DFT (PBEsol) run on trigonal Zn2MgS3 (space group P3m1, #156) finished: directionally averaged hole effective mass (harmonic mean) = 0.423 m_e